Crystal	System	Functional	Remark	Result
H-covered GaN(0001), strained by +1.5% in its plane	reaction H* + H* → H2(g) (recombinative desorption) at two neighbouring top atoms (Ga-H and Ga-H), three-quarters of the surface atoms H-terminated, A = 1.08 nm² per cell	transition-state theory on RPBE//r2SCAN+rVV10	r2SCAN+rVV10 missed its lab check on barriers	log10(k/s⁻¹) at 700 °C 3.2; log10(k/s⁻¹) at 900 °C 5.2; log10(k/s⁻¹) at 1100 °C 6.7
gas-phase silylation reaction PtCl2(CO)2 + SiH4 → Pt(SiH3)Cl(CO)2 + HCl	-	transition-state theory with Eckart tunneling on ωB97M-V//ωB97X-D3(BJ)	not checked against measurements	log₁₀ of the second-order rate constant (cm³ molecule⁻¹ s⁻¹) in the infinite-pressure limit at 100 °C -28.2; log₁₀ of the second-order rate constant (cm³ molecule⁻¹ s⁻¹) in the infinite-pressure limit at 200 °C -25.0; log₁₀ of the second-order rate constant (cm³ molecule⁻¹ s⁻¹) in the infinite-pressure limit at 300 °C -22.9; log₁₀ of the second-order rate constant (cm³ molecule⁻¹ s⁻¹) in the infinite-pressure limit at 400 °C -21.3
Cu3Au-type HfIr3	at the r2SCAN equilibrium geometry	r2SCAN with spin–orbit coupling	-	ρ₀ × λ, isotropic constant electron mean free path 8.98 ×10⁻¹⁶ Ω m²
loss of one Br atom from adsorbed MoBr3 to the surface, forming MoBr2* and Br*, on Si-terminated MoSi2(112) in the tetragonal phase	-	r2SCAN+rVV10//rev-vdW-DF2	this method puts whole depositions too far uphill	reaction energy for separately adsorbed reactants and products -0.48 eV